| crystal | system | theory | remark | result |
|---|---|---|---|---|
| vacuum-separated HfO2 (011) slab containing 8 cation planes and constructed from the non-centrosymmetric orthorhombic structure (space group Pca2_1) | polar axis c, with 1 × (O²⁻ added on the positive face and O²⁻ taken off on the negative face) per 37 Å² cell | LDA on r²SCAN+rVV10 geometries | not checked against measurements; includes the effect of the field from its faces' net charge; the bare film is only metastable; it may have no barrier to the lower form; only metastable | energy change from the bare film (per pair of charges put on the faces, negative if favorable) 0.154 eV |
| W(110) (clean) | band of the antisymmetric C-H stretch of CH2 bonded to C and Ru (2 modes per cell) at the reacting site after the step Ru(dmbd)(CO)3 → Ru(dmbd)(CO)2* + CO* (dmbd = 2,3-dimethylbutadiene), 1.1 nm² cell | r²SCAN+rVV10 | the product may have lower forms | mean length of the stretching bonds 1.084 Å; Cartesian force constant between the bond's two atoms (along the bond) 32.4 eV/Å² |